Calculated properties

PBEsol gives a (100)-oriented surface of lanthanum nickel silicide LaNi2Si2 (space group P4/nmm, No. 129) (4.0 Å thick layer) a γ_surf of 1.6 J/m^2.

PBEsol+D3(BJ) gives the V_Cs[0] defect in CsLaSTe (space group R3m, No. 160) (28-atom supercell, elemental reference states) (remark: doubtful: it includes the strain energy of another functional's geometry) a defect formation energy of 3.3 eV.

GAM gives the Ca_In[0] defect in Ca-In-Bi compound Ca2InBi5 (space group I4/mmm, No. 139) (32-atom supercell, elemental reference states) (remark: doubtful: it includes the strain energy of another functional's geometry) a defect formation energy of -0.4 eV.

PBEsol gives a (110)-oriented surface of Cu2MgS2Se2Si (space group Fmm2, No. 42) (13.8 Å thick layer) an EA of 4.4 eV.